Formula & System & Theory & Remark & Result \\
\hline
amorphous gallium zinc oxide with an atomic Ga:Zn ratio of 5:1 & Zn atom (bonded to 4 O and 1 H; to 5 O without the defect; 1.93 Å from the defect) at an O vacancy with one H 3.9 Å away (charge -1; as H on metal; the missing O was bonded to 2 Ga and 2 Zn; the metals nearest to the vacant site are Ga at 1.4 Å, Ga at 1.7 Å, Ga at 2.1 Å, Ga at 3.0 Å and Ga at 3.6 Å) & r2SCAN & not checked against measurements; a learned potential made the glass; metals trap two of the electrons; without the cell's charged background, about 0.2 eV higher per unit of positive charge; with the core hole its sign may differ & initial-state Zn 1s binding-energy shift (relative to its element's mean in the defect-free film) -0.12 eV; initial-state Zn 1s binding-energy shift (relative to the same atom without the defect) -0.08 eV \\
clean C54-TiSi2(001) slab & surface Ti atom (bonded to 8 Si, and to 2 C of the adsorbate; level with the adsorbate-free surface's top heavy atom) beside intact adsorbed C2H2, θ = 0.64 nm⁻² & r2SCAN ΔSCF on r2SCAN+rVV10 geometries & its lab check passed, but had no case like this; the thin slab distorts; the surface is metastable, as it has a lower form & core-level Ti 2p3/2 binding-energy shift (relative to the substrate's own line) 0.34 eV; initial-state part of the Ti 2p3/2 shift (relative to the substrate's own line) 0.60 eV; final-state (screening) part of the Ti 2p3/2 shift (relative to the substrate's own line) -0.26 eV \\
2H-aluminium nitride & H_i–Ge_Al pair, charge -1, spin 1/2, about Cs symmetry, nucleus: Al with 4 N at 1.84 to 1.91 Å, 3.3 Å from the atom with the most spin, mean of 2 alike & DD-PBE0 on HSE06 geometries & this charge is never the stable one; rough, as it's sensitive to the k-mesh; the isotropic part lacks core polarization & isotropic ²⁷Al hyperfine coupling a -5.99 MHz; axial ²⁷Al hyperfine coupling b (A∥ = a + 2b) -0.40 MHz \\
the gas-phase protolysis In(CH3)2(OH) + H2O → In(CH3)(OH)2 + CH4 & - & CCSD(T)//ωB97X-D3(BJ) & - & reaction enthalpy at 298 K -53.6 kJ/mol \\
initially bare Si(111)-(2×2) adatom–rest-atom surface after adsorption of 3.9 HF per nm² & reaction HF(g) → HF(surface, split or whole), A = 1.53 nm² per surface cell & rev-vdW-DF2//r2SCAN+rVV10 & r2SCAN+rVV10 missed its lab check on metals; a rebuilt layer, which a real surface needn't reach & mean reaction energy (from zero up to this coverage) -2.62 eV; mean reaction energy (from 2.0 per nm² up to this coverage) -2.34 eV \\
transition state of the first step in aqueous-phase W-O cleavage of the WO3 model compound WO2(OH)-OWO2OH by F⁻ & 1 further explicit water, etchant at 1 mol/L, a path on which the metal first binds the new group; at this point: W-F forms and H transfer & ωB97M-V/SMD//B3LYP-D4 & - & W-O Wiberg bond order (bond to the leaving group) 0.99; intrinsic atomic orbital charge on the central W 2.12 e; intrinsic atomic orbital charge on the leaving O -0.82 e; W-F Wiberg bond order (forming bond) 0.03 \\
a shorted capacitor of polar (Pca21) Hf0.5Zr0.5O2 (111) between Ir(111) electrodes & 6 cation planes thick, ordered alloy, fcc Ir strained to fit the film, abrupt single-domain model, polarization counted from cubic fluorite, with 1/2 O removed and 1/2 F added for each outermost cation at its top interface, polarized away from the top interface & RPBE on r2SCAN+rVV10 geometries & not checked against measurements & out-of-plane electric field in the film (negative if it opposes the polarization) 2.7 MV/cm \\
adsorbate-free W(110) & band of the antisymmetric deformation of CH3 bonded to C (4 modes per cell) at the reacting site after the step Ru(dmbd)(CO)3 → Ru(dmbd)(CO)2* + CO* (dmbd = 2,3-dimethylbutadiene), A_cell = 1.1 nm² & r2SCAN+rVV10 & the product may have lower forms & share of the named motion in the band 67 % \\